Formula; System; Theory; Remark; Result
α-cristobalite SiO2(101) with 4.9 single silanols per nm²; etch step (*O)3Si(CH3) + CF3(g) → (*O)3Si(CH2•) + CHF3(g) (CF3• taking H), 1.63 nm² cell; HSE06-D3(BJ)//r2SCAN+rVV10; not checked against measurements; "adsorption energy E_ads before reaction (negative = exothermic) -0.20 eV; reaction energy from separated reactants to separated products -0.09 eV; E(adsorbed products) − E(separated reactants) -0.34 eV; E_des of the gaseous product 0.25 eV"
(0001)-oriented β-Si3N4 covered by NH2 and NH species at respective areal densities of 6.0 and 6.0 per nm²; etch step (*N)2(*NH)Si(CF3) + H2O(g) → (*N)2(*NH)Si(OH) + CHF3(g) (H2O replacing CF3), A_cell = 1.50 nm²; HSE06-D3(BJ)//r2SCAN+rVV10; not checked against measurements; "adsorption energy E_ads before reaction (negative = exothermic) -0.47 eV; reaction energy from separated reactants to separated products -1.56 eV"
surface-chlorinated monoclinic HfO2(-111) (Cl coverage: 9.2 atoms/nm²); ligand transfer Cl* + HBr → Br* + HCl, which hands Br to a top Hf atom (originally bonded to 4 O and 3 Cl), 1.31 nm² slab cell; ωB97M-V//r2SCAN+rVV10; "not checked against measurements; includes the strain of a crowded layer"; E_ads before reaction (negative = bound) -0.23 eV
Ge(111) terminated with one H per outermost Ge atom; etch step (*Ge)GeH2(OH) + H(g) → *Ge• + GeH3(OH)(g) (H• breaking the last Ge-Ge back bond), 1.25 nm² slab cell; rev-vdW-DF2//r2SCAN+rVV10; not checked against measurements; "E_ads before reaction (negative = bound) -0.04 eV; reaction energy from the separated reactants to the separated products -1.13 eV; reaction energy to the adsorbed products, referenced to the separated reactants, excluding desorption -1.35 eV; E_des(product) 0.23 eV"
otherwise H-covered Si(001)-2×1; reaction SiH3Cl(g) → SiH2Cl* + H* (dissociative adsorption) at neighbouring atoms of two dimers in one row (bare Si and bare Si), 2.36 nm² cell; rev-vdW-DF2//r2SCAN+rVV10; not checked against measurements; "E_ads before reaction (negative = bound) -0.41 eV; product energy referenced to the separated reactants -2.51 eV"
clean (010)-oriented α-MoO3 slab; ligand transfer O* + SOF2 → O-SOF* + F*, which hands F to a top Mo atom (originally bonded to 6 O), 1.29 nm² slab cell; HSE06-D3(BJ)//r2SCAN+rVV10; "not checked against measurements; the slab may be too thin"; "E_ads before reaction (negative = bound) -0.20 eV; energy of reaction, separated reactants to product 0.60 eV"
clean InN(0001)-2×2 with In adatoms; "reaction N2H4(g) → N2H3* + H* (dissociative adsorption; N2H3 goes to the In rest atom and H to the In adatom) at an adatom and the nearest rest atom (bare In and bare In), 1.30 nm² cell"; r2SCAN+rVV10; "not checked against measurements; a structure isn't fully relaxed; its electronic state is in doubt; the surface has already gained unpaired spins"; E_ads before reaction (negative = bound) -1.67 eV
H-terminated Si0.5Ge0.5(100)-(2×1) with one H per dimer atom; reaction Si-H* + AlCl3 → Si-AlCl2* + HCl (ligand exchange on a hydrogen-ended surface), in-plane supercell area 1.22 nm²; rev-vdW-DF2//r2SCAN+rVV10; "not checked against measurements; one random arrangement of the alloy"; "E_ads before reaction (negative = bound) -0.70 eV; reaction energy from separated reactants to separated products 0.84 eV; reaction energy to the adsorbed product state, referenced to the separated reactants, before desorption 0.35 eV; energy required to desorb the gaseous product 0.49 eV"